amorphous In-Ga-Zn oxide (In:Ga:Zn = 4:1:1), O atom (neighbours Ga at 1.91 Å (which has 5 O), Ga at 2.05 Å (4 O), In at 2.10 Å (5 O), In at 2.24 Å (6 O); 2.73 Å from the defect) at an O vacancy with one H 2.0 Å away (charge 0; as H on metal; the missing O was bonded to 3 In and 1 Zn; the metals nearest to the vacant site are In at 1.9 Å, Ga at 1.9 Å, In at 2.5 Å, In at 3.0 Å and Zn at 3.0 Å) / HSE06 on r2SCAN geometries (remark: not checked against measurements; a learned potential made the glass; the structure isn't a minimum in HSE06; it may ionize in a larger cell; this form is never the stable one in HSE06) / isotropic hyperfine interaction constant of the ¹⁷O nucleus -29.8 MHz / smallest-magnitude principal value of the ¹⁷O hyperfine tensor -22.7 MHz / principal ¹⁷O HFCC (middle in magnitude) -22.8 MHz / ¹⁷O hyperfine coupling Azz (largest-magnitude principal value) -44.0 MHz
amorphous In-Ga-Zn-O (In:Ga:Zn = 2:3:1), O atom (neighbours Ga at 1.82 Å (which has 4 O), In at 2.10 Å (6 O), In at 2.17 Å (3 O); 2.78 Å from the defect) at an O vacancy with one H 3.0 Å away (charge 0; as H on metal; the missing O was bonded to 2 Ga and 1 Zn; the metals nearest to the vacant site are Zn at 2.1 Å, In at 2.1 Å, In at 2.5 Å, Ga at 3.2 Å and Ga at 3.6 Å) / HSE06 on r2SCAN geometries (remark: not checked against measurements; a learned potential made the glass; this form is never the stable one in HSE06) / isotropic hyperfine interaction constant of the ¹⁷O nucleus -67.1 MHz / smallest-magnitude principal value of the ¹⁷O hyperfine tensor -56.9 MHz / principal ¹⁷O HFCC (middle in magnitude) -57.2 MHz / ¹⁷O hyperfine coupling Azz (largest-magnitude principal value) -87.2 MHz
amorphous In-Ga-Zn oxide (In:Ga:Zn = 10:1:1), O atom (neighbours In at 2.09 Å (which has 5 O), In at 2.13 Å (4 O), In at 2.14 Å (5 O), In at 2.43 Å (7 O); 2.78 Å from the defect) at an O vacancy (charge +1; the missing O was bonded to 2 In and 1 Ga; nearest metals In at 1.8 Å, In at 2.2 Å, Ga at 2.8 Å, In at 3.2 Å and In at 3.5 Å) / r2SCAN (remark: not checked against measurements; a learned potential made the glass; it may ionize in a larger cell; this form is never the stable one in HSE06) / isotropic hyperfine interaction constant of the ¹⁷O nucleus -64.8 MHz / smallest-magnitude principal value of the ¹⁷O hyperfine tensor -52.5 MHz / principal ¹⁷O HFCC (middle in magnitude) -52.9 MHz / ¹⁷O hyperfine coupling Azz (largest-magnitude principal value) -88.8 MHz
non-crystalline In-Zn oxide of metal composition In:Zn = 5:1, O atom (neighbours Zn at 1.96 Å (which has 4 O), In at 2.11 Å (5 O), In at 2.20 Å (4 O), In at 2.27 Å (6 O); 2.42 Å from the defect) at an O vacancy with one H 2.6 Å away (charge 0; as H on metal; the missing O was bonded to 3 In; the metals nearest to the vacant site are In at 2.0 Å, In at 2.1 Å, In at 2.3 Å, Zn at 3.3 Å and Zn at 3.3 Å) / r2SCAN (remark: not checked against measurements; a learned potential made the glass; it may ionize in a larger cell; this form is never the stable one in HSE06) / isotropic hyperfine interaction constant of the ¹⁷O nucleus -96.0 MHz / smallest-magnitude principal value of the ¹⁷O hyperfine tensor -83.0 MHz / principal ¹⁷O HFCC (middle in magnitude) -83.0 MHz / ¹⁷O hyperfine coupling Azz (largest-magnitude principal value) -122 MHz
amorphous Ga-Zn oxide (Ga:Zn = 2:1), O atom (neighbours Ga at 1.86 Å (which has 4 O), Ga at 1.98 Å (5 O), Ga at 2.00 Å (4 O), Ga at 2.14 Å (4 O); 3.1 Å from the defect) at an O vacancy (charge +1; the missing O was bonded to 2 Ga and 1 Zn; nearest metals Ga at 1.7 Å, Zn at 2.3 Å, Ga at 3.1 Å, Ga at 3.3 Å and Ga at 3.4 Å) / HSE06 on r2SCAN geometries (remark: not checked against measurements; a learned potential made the glass; it may ionize in a larger cell; this form is never the stable one in HSE06) / isotropic hyperfine interaction constant of the ¹⁷O nucleus -73.0 MHz / smallest-magnitude principal value of the ¹⁷O hyperfine tensor -64.1 MHz / principal ¹⁷O HFCC (middle in magnitude) -64.2 MHz / ¹⁷O hyperfine coupling Azz (largest-magnitude principal value) -90.7 MHz
amorphous In-Ga-Zn-O (In:Ga:Zn = 3:2:1), O atom (neighbours Ga at 2.03 Å (which has 4 O), Zn at 2.03 Å (4 O), In at 2.13 Å (4 O), In at 2.20 Å (6 O); 2.61 Å from the defect) at an O vacancy with one H 3.1 Å away (charge 0; as H on metal; the missing O was bonded to 2 In and 2 Ga; the metals nearest to the vacant site are Zn at 2.2 Å, In at 2.2 Å, In at 2.3 Å, In at 2.5 Å and Ga at 3.6 Å) / HSE06 on r2SCAN geometries (remark: not checked against measurements; a learned potential made the glass; it may ionize in a larger cell; this form is never the stable one in HSE06) / isotropic hyperfine interaction constant of the ¹⁷O nucleus -54.9 MHz / smallest-magnitude principal value of the ¹⁷O hyperfine tensor -45.7 MHz / principal ¹⁷O HFCC (middle in magnitude) -46.0 MHz / ¹⁷O hyperfine coupling Azz (largest-magnitude principal value) -73.1 MHz
amorphous In-Ga-Zn-O (In:Ga:Zn = 5:1:6), O atom (neighbours Ga at 1.97 Å (which has 5 O), Zn at 2.01 Å (4 O), In at 2.19 Å (4 O), In at 2.27 Å (4 O); 2.77 Å from the defect) at an O vacancy with one H 3.5 Å away (charge 0; as H on metal; the missing O was bonded to 3 In; the metals nearest to the vacant site are In at 2.0 Å, In at 2.3 Å, In at 2.5 Å, In at 2.8 Å and Zn at 3.4 Å) / LAK on r2SCAN geometries (remark: not checked against measurements; a learned potential made the glass; it may ionize in a larger cell; this form is never the stable one in HSE06) / isotropic hyperfine interaction constant of the ¹⁷O nucleus -60.1 MHz / smallest-magnitude principal value of the ¹⁷O hyperfine tensor -48.8 MHz / principal ¹⁷O HFCC (middle in magnitude) -49.3 MHz / ¹⁷O hyperfine coupling Azz (largest-magnitude principal value) -82.3 MHz
amorphous Ga2O3, O atom (neighbours Ga at 1.79 Å (which has 3 O), Ga at 1.90 Å (5 O), Ga at 2.21 Å (5 O); 2.64 Å from the defect) at an O vacancy with one H 2.1 Å away (charge 0; as H on metal; the missing O was bonded to 3 Ga; the metals nearest to the vacant site are Ga at 1.1 Å, Ga at 1.8 Å, Ga at 3.0 Å, Ga at 3.5 Å and Ga at 3.7 Å) / HSE06 on r2SCAN geometries (remark: not checked against measurements; a learned potential made the glass; this form is never the stable one in HSE06) / isotropic hyperfine interaction constant of the ¹⁷O nucleus -32.1 MHz / smallest-magnitude principal value of the ¹⁷O hyperfine tensor -14.6 MHz / principal ¹⁷O HFCC (middle in magnitude) -15.3 MHz / ¹⁷O hyperfine coupling Azz (largest-magnitude principal value) -66.3 MHz
InGaZnO4 (amorphous, low density, 5.53 g/cm³), O atom (neighbours In at 2.16 Å (which has 6 O), Zn at 2.21 Å (5 O), In at 2.24 Å (4 O), In at 2.25 Å (6 O); 3.24 Å from the defect) at an O vacancy holding one H (charge 0; as H on metal; the missing O was bonded to 1 In, 1 Ga and 1 Zn; nearest metals Ga at 1.7 Å, Zn at 2.2 Å, In at 2.6 Å, Zn at 3.1 Å and Zn at 3.5 Å) / LAK on r2SCAN geometries (remark: not checked against measurements; a learned potential made the glass; this form is never the stable one in HSE06) / isotropic hyperfine interaction constant of the ¹⁷O nucleus -50.6 MHz / smallest-magnitude principal value of the ¹⁷O hyperfine tensor -39.1 MHz / principal ¹⁷O HFCC (middle in magnitude) -39.6 MHz / ¹⁷O hyperfine coupling Azz (largest-magnitude principal value) -73.0 MHz
non-crystalline In-Ga oxide of metal composition In:Ga = 1:1, O atom (neighbours Ga at 1.83 Å (which has 3 O), In at 2.10 Å (6 O), In at 2.45 Å (6 O); 2.99 Å from the defect) at an O vacancy (charge +1; the missing O was bonded to 1 In and 2 Ga; nearest metals Ga at 1.6 Å, In at 2.1 Å, Ga at 2.8 Å, In at 3.4 Å and Ga at 3.5 Å) / LAK on r2SCAN geometries (remark: not checked against measurements; a learned potential made the glass) / isotropic hyperfine interaction constant of the ¹⁷O nucleus -35.5 MHz / smallest-magnitude principal value of the ¹⁷O hyperfine tensor -20.5 MHz / principal ¹⁷O HFCC (middle in magnitude) -21.0 MHz / ¹⁷O hyperfine coupling Azz (largest-magnitude principal value) -65.1 MHz
amorphous In-Ga-Zn-O (In:Ga:Zn = 1:2:1), O atom (neighbours Ga at 1.92 Å (which has 4 O), Ga at 1.94 Å (4 O), In at 2.34 Å (5 O), In at 2.38 Å (6 O); 3.14 Å from the defect) at an O vacancy with two H 2.4 and 2.7 Å away (charge +1; as H2; the missing O was bonded to 1 In, 1 Ga and 1 Zn; the metals nearest to the vacant site are Ga at 2.0 Å, Zn at 2.0 Å, In at 2.9 Å, Ga at 3.1 Å and Ga at 3.2 Å) / LAK on r2SCAN geometries (remark: not checked against measurements; a learned potential made the glass; this form is never the stable one in HSE06) / isotropic hyperfine interaction constant of the ¹⁷O nucleus -31.6 MHz / smallest-magnitude principal value of the ¹⁷O hyperfine tensor -22.4 MHz / principal ¹⁷O HFCC (middle in magnitude) -22.6 MHz / ¹⁷O hyperfine coupling Azz (largest-magnitude principal value) -49.7 MHz
amorphous In-Zn oxide (In:Zn = 2:1), O atom (neighbours Zn at 1.92 Å (which has 4 O), In at 2.03 Å (3 O), In at 2.18 Å (5 O); 3.89 Å from the defect) at an O vacancy holding one H (charge 0; as H on metal; the missing O was bonded to 3 In; nearest metals In at 1.8 Å, In at 2.3 Å, In at 2.3 Å, Zn at 3.1 Å and In at 3.5 Å) / HSE06 on r2SCAN geometries (remark: not checked against measurements; a learned potential made the glass; it may ionize in a larger cell; this form is never the stable one in HSE06) / isotropic hyperfine interaction constant of the ¹⁷O nucleus -26.2 MHz / smallest-magnitude principal value of the ¹⁷O hyperfine tensor -16.1 MHz / principal ¹⁷O HFCC (middle in magnitude) -16.5 MHz / ¹⁷O hyperfine coupling Azz (largest-magnitude principal value) -46.2 MHz
amorphous In-Ga-Zn-O (In:Ga:Zn = 1:1:2), O atom (neighbours Ga at 1.86 Å (which has 3 O), Zn at 2.01 Å (4 O), Zn at 2.04 Å (4 O), Zn at 2.06 Å (4 O); H at 2.14 Å; 2.14 Å from the defect) at an O vacancy with one H 3.4 Å away (charge 0; as H on metal; the missing O was bonded to 2 Ga and 1 Zn; the metals nearest to the vacant site are Ga at 1.3 Å, Ga at 2.0 Å, Zn at 2.6 Å, Zn at 3.1 Å and Zn at 3.4 Å) / LAK on r2SCAN geometries (remark: not checked against measurements; a learned potential made the glass; this form is never the stable one in HSE06) / isotropic hyperfine interaction constant of the ¹⁷O nucleus -47.6 MHz / smallest-magnitude principal value of the ¹⁷O hyperfine tensor -34.6 MHz / principal ¹⁷O HFCC (middle in magnitude) -35.1 MHz / ¹⁷O hyperfine coupling Azz (largest-magnitude principal value) -73.0 MHz
non-crystalline Ga-Zn oxide of metal composition Ga:Zn = 5:1, O atom (neighbours Ga at 1.83 Å (which has 4 O), Ga at 1.94 Å (4 O), Ga at 2.09 Å (5 O); 3.92 Å from the defect) at an O vacancy (charge +1; the missing O was bonded to 4 Ga; nearest metals Ga at 1.8 Å, Ga at 2.0 Å, Ga at 2.2 Å, Ga at 2.4 Å and Ga at 3.0 Å) / HSE06 on r2SCAN geometries (remark: not checked against measurements; a learned potential made the glass; this form is never the stable one in HSE06) / isotropic hyperfine interaction constant of the ¹⁷O nucleus -119 MHz / smallest-magnitude principal value of the ¹⁷O hyperfine tensor -108 MHz / principal ¹⁷O HFCC (middle in magnitude) -109 MHz / ¹⁷O hyperfine coupling Azz (largest-magnitude principal value) -139 MHz
non-crystalline Ga-Zn oxide of metal composition Ga:Zn = 1:2, O atom (neighbours Ga at 1.88 Å (which has 3 O), Zn at 1.93 Å (4 O), Zn at 2.00 Å (5 O), Zn at 2.09 Å (4 O); 2.92 Å from the defect) at an O vacancy holding one H (charge 0; as H on metal; the missing O was bonded to 1 Ga and 2 Zn; nearest metals Zn at 1.7 Å, Ga at 1.9 Å, Zn at 2.3 Å, Zn at 3.2 Å and Zn at 3.4 Å) / HSE06 on r2SCAN geometries (remark: not checked against measurements; a learned potential made the glass; it may ionize in a larger cell; this form is never the stable one in HSE06) / isotropic hyperfine interaction constant of the ¹⁷O nucleus -66.6 MHz / smallest-magnitude principal value of the ¹⁷O hyperfine tensor -57.0 MHz / principal ¹⁷O HFCC (middle in magnitude) -57.5 MHz / ¹⁷O hyperfine coupling Azz (largest-magnitude principal value) -85.3 MHz